Simulation summary

[rev-vdW-DF2] ScHO₂ (Cmc2₁, orthorhombic) (remark: doubtful): electron effective mass m* = 1.73 m_e
[PBEsol] Cs2ZnS2O6 (R-3m): electron effective mass m* = 0.52 m_e